- CaCu2Al2 (space group I4/mmm), Ge substituting for Al, 1 in 10: HISS electronic density of states near the Fermi level (within about 0.4 eV) 0.345 states/eV per atom